DFT results

Compound, Case, Functional, Remark, Result
bare W(110), "reaction [C5H7O2]* + WF6 → F* + [C5H7O2]WF5* at a full inhibitor layer of acetylacetone (enol) (bound by Hacac → C5H7O2* + ½ H2; 2.7 per nm²), 1.48 nm² cell", r²SCAN+rVV10, not checked against measurements, "transition-state level, with the zero of energy at the separated reactants 0.62 eV; reaction energy from the separated reactants to the adsorbed products -0.16 eV"
bare cobalt(0001), "reaction Hf(NMe2)4 → C8H23HfN4* + H* (by C-H scission; Hf(NMe2)4 = tetrakis(dimethylamido)hafnium) at a full inhibitor layer of butanal (bound by butanal → C4H7O* + ½ H2; 6.1 per nm²), less one molecule per cell,, 1.47 nm² supercell, gas pressure 10 Pa", transition-state theory on optB88-vdW//r²SCAN+rVV10, "not checked against measurements; a product has no bond to the surface, and might desorb; an unconfirmed saddle; the inhibitors move aside, over an unknown barrier; the reference layer relaxed to a lower form; with estimated vibrations", base-10 logarithm of the reverse rate coefficient in s⁻¹ at 250 °C 4.8
"β-Si3N4(0001) with 6.0 OH and 6.0 NH per nm², carrying the product of O-H* + Mo(NtBu)2(NMe2)2 → O-Mo(NtBu)2(NMe2)* + HNMe2", "reaction Mo(NtBu)2(NMe2)* + H2 → MoH(NtBu)2* + HNMe2, simulation cell cross-section 1.50 nm²", r²SCAN+rVV10, the precursor's own reaction is doubtful; the reference surface relaxed to a lower form; the slab has a lower form, dTS(H–N) of the bond formed in the reaction 1.42 Å; dTS(Mo–H) of the bond formed in the reaction 1.89 Å; interatomic H–H distance at the TS for a bond that breaks 0.98 Å; dTS(Mo–N) of the bond cleaved in the reaction 2.12 Å; lower limit on the imaginary-mode wavenumber at the TS 1199 1/cm; zero-point correction to the activation energy measured from the separated reactants 0.12 eV
"Ru(0001), with a quarter layer of O in hcp hollows (2×2)", "reaction HfCp(NMe2)3 → Hf(NMe2)3* + C5H5* (HfCp(NMe2)3 = (cyclopentadienyl)tris(dimethylamido)hafnium), 1.01 nm² cell", optB88-vdW//r²SCAN+rVV10, "r2SCAN+rVV10 missed its lab check on barriers; crowded by its periodic images; from a constrained structure, not a true saddle; the adsorbed molecule has a nearly broken bond", activation barrier from the adsorbed state 0.70 eV
a-HfO₂ (6.7 OH/nm²), "(dimethylamino)dimethyl(octyl)silane adsorbed, simulation cell cross-section 2.39 nm²", transition-state theory on r²SCAN+rVV10, not checked against measurements; includes a rearrangement of the surface; one patch of a glass that a learned potential made, Arrhenius activation energy for molecular desorption (250 °C) 1.70 eV; log10 of the desorption prefactor of the molecularly adsorbed species in s⁻¹ at 250 °C 20.3; base-10 logarithm of the rate constant for desorption of the intact molecule in s⁻¹ at 150 °C 0.0; base-10 logarithm of the rate constant for desorption of the intact molecule in s⁻¹ at 250 °C 3.9; base-10 logarithm of the rate constant for desorption of the intact molecule in s⁻¹ at 350 °C 6.5; base-10 logarithm of the rate constant for desorption of the intact molecule in s⁻¹ at 450 °C 8.4
bare TiN(100) surface, "reaction Mo(cht)(CO)3 → Mo(cht)(CO)2* + CO* (and then CO leaves to the gas; Mo(cht)(CO)3 = tricarbonyl(cycloheptatriene)molybdenum) at a full inhibitor layer of ethanol (bound by EtOH → C2H5O* + ½ H2; 6.7 per nm²), simulation cell cross-section 1.78 nm²", rev-vdW-DF2//r²SCAN+rVV10, "not checked against measurements; a higher saddle may lie on the way; from a constrained structure, not a true saddle", "transition-state level, with the zero of energy at the separated reactants 2.09 eV; ΔETS, inhibited minus uninhibited surface, each at its best site 2.67 eV"
bare copper(111), "reaction Mo(PhEt)2 → Mo(PhEt)* + PhEt* (Mo(PhEt)2 = bis(ethylbenzene)molybdenum), 1.48 nm² supercell, gas pressure 10 Pa", transition-state theory on optB88-vdW//r²SCAN+rVV10, "r2SCAN+rVV10 missed its lab check on sticking probabilities; a by-product's leaving isn't counted; a structure isn't fully relaxed; crowded by its periodic images; the adsorbed molecule is an ion; the path was followed in a higher electronic state; the product can fall back, so it assumes a further step that takes 1 s; the saddle covers only part of the step", "log₁₀ of the net reaction rate per surface site (s⁻¹) at 150 °C, side reactions ignored -5.1; log₁₀ of the net reaction rate per surface site (s⁻¹) at 250 °C, side reactions ignored -1.8; log₁₀ of the net reaction rate per surface site (s⁻¹) at 350 °C, side reactions ignored -1.6; log₁₀ of the net reaction rate per surface site (s⁻¹) at 450 °C, side reactions ignored -3.0"
a-SiO₂ (4.1 OH/nm²), "reaction O-[C3H9Si]* + Ir(MeCp)(chd) → O-Ir(chd)* + [C3H9Si]MeCp (Ir(MeCp)(chd) = (1,3-cyclohexadiene)(methylcyclopentadienyl)iridium) at a full inhibitor layer of (dimethylamino)trimethylsilane (bound by SiMe3(NMe2) + H* → SiC3H9* + C2H7N; 2.8 per nm²), 1.45 nm² supercell, gas pressure 10 Pa", transition-state theory on optB88-vdW//r²SCAN+rVV10, "not checked against measurements; from a constrained structure, not a true saddle; one patch of a glass that a learned potential made; the final products' energy is unknown; the slab has a lower form; with estimated vibrations", "log₁₀ of the net reaction rate per surface site (s⁻¹) at 150 °C, side reactions ignored -45.1; log₁₀ of the net reaction rate per surface site (s⁻¹) at 250 °C, side reactions ignored -36.8; log₁₀ of the net reaction rate per surface site (s⁻¹) at 350 °C, side reactions ignored -31.2"
"native cobalt oxide, modelled as wurtzite CoO(0001) with 5.7 bridging OH/nm²", "reaction Ru(tmm)(CO)3 → Ru(tmm)(CO)2* + CO (Ru(tmm)(CO)3 = tricarbonyl(trimethylenemethane)ruthenium) at a full inhibitor layer of 3-hexyne (bound by hexyne + H* → C6H11*; 2.8 per nm²), simulation cell cross-section 1.40 nm²", optB88-vdW//r²SCAN+rVV10, "not checked against measurements; from a constrained structure, not a true saddle; this method nearly closes the oxide's gap", "transition-state level, with the zero of energy at the separated reactants 3.57 eV; activation barrier from the adsorbed state 4.09 eV; ΔETS, inhibited minus uninhibited surface, each at its best site 2.95 eV"
bare molybdenum(110), "reaction Si(NCO)4 → Si(NCO)3* + NCO* at a full inhibitor layer of (dimethylamino)trimethylsilane (bound by SiMe3(NMe2) → SiC5H14N* + ½ H2; 2.0 per nm²), less one molecule per cell,, simulation cell cross-section 1.54 nm²", optB88-vdW//r²SCAN+rVV10, not checked against measurements, reaction energy from the separated reactants to the adsorbed products -4.34 eV
a-Al₂O₃ (7.2 OH/nm²), "MoO2Cl2 adsorbed on a full inhibitor layer of (dimethylamino)dimethyl(octyl)silane (bound by SiMe2(nOct)(NMe2) + H* → SiC10H23* + C2H7N; 2.7 per nm²), simulation cell cross-section 1.11 nm²", transition-state theory on ωB97M-V//r²SCAN+rVV10, not checked against measurements; one patch of a glass that a learned potential made; the slab has a lower form; with estimated vibrations, Arrhenius activation energy for molecular desorption (400 °C) 0.51 eV; base-10 logarithm of the rate constant for desorption of the intact molecule in s⁻¹ at 250 °C 11.5; base-10 logarithm of the rate constant for desorption of the intact molecule in s⁻¹ at 400 °C 12.6